Computed values

orthorhombic ordered Mg0.2Hg0.8Se0.2Te0.8 [Imm2], at 2 GPa by r2SCAN+rVV10 (remark: doubtful: the gap is so narrow that the bands may be crossed or inverted) → theoretical lowest direct bandgap 0.067 eV
tetragonal ordered Mg0.5Cd0.5SiAs2 [I-4] by r²SCAN → formation enthalpy -0.32 eV per atom
orthorhombic Al2In2AsBi3 [Pmm2] by N12 → mixing enthalpy with respect to Pmm2 Al4AsBi3 and Pmm2 In4AsBi3 7.856 meV atom⁻¹
LaZrTaO6 [P-31c] by MVS → theoretical VBM–CBM gap 5.02 eV
orthorhombic ordered In0.2Ga0.2Al0.6As [Imm2] by LDA → volume per atom 23.3 Å³/atom
orthorhombic ordered In0.8Al0.2Sb [Imm2] by PET-OMAD-S (machine-learned potential) → GH 20.85 GPa, polycrystalline Young's modulus (Hill) 53.53 GPa, Poisson's ratio νH in the Hill approximation 0.283, empirically predicted hardness HV 3.149 GPa, longitudinal sound speed in the polycrystalline material 3.559 km/s, shear sound speed (polycrystalline) 1.957 km/s
tetragonal Hg2GeTe4 [I-4] by optB88-vdW → formation enthalpy -0.13 eV per atom
hexagonal ordered Mg0.75Cd0.25O [P-6m2] by revTPSS → electron effective mass m* 0.27 m₀
tetragonal lithium aluminum selenide (LiAlSe2) [I-42d] by r²SCAN → formation enthalpy -1.27 eV per atom
rhombohedral ordered Mg0.8Hg0.2S0.4Se0.6 [R3m], applied [11-20]–[0001] shear of +3.6% by GGA-PBEsol (remark: without LO-TO splitting) → top zone-centre optical mode 376 1/cm
Ba4Cd [P-1] by vdW-DF3-opt1 → DOS near EF (about ±0.4 eV) 1.356 states/eV per atom
ZnCdAt4 [P2221] by GGA-PBEsol → volume per atom 41.1 Å³/atom
cubic BaSrAgBi [F-43m], at 2 GPa by GAM → volume per atom 35.6 Å³/atom
triclinic MgBeSn2P2As2 [P1], (001) biaxial strain, ε = +1% by HSE06 → theoretical lowest direct bandgap 1.514 eV, strain-induced change in total energy 1.433 meV atom⁻¹, average in-plane stress (σxx + σyy)/2 (tensile > 0) 0.970 GPa
trigonal vanadium ditelluride (VTe2) [P-3m1] by BEEF-vdW (remark: doubtful: it relaxed to a cell whose proportions differ from the given one's by over 8%; without LO-TO splitting) → top zone-centre optical mode 260 1/cm
triclinic NBrCl [P-1], (100) biaxial strain, ε = +1.6% by HSE06+D3 → lattice parameter a 4.103 Å, lattice constant b 6.762 Å, length of lattice vector c 7.283 Å, density 2.359 g/cc, mean NN distance 1.949 Å, smallest first-neighbour distance of chlorine 2.371 Å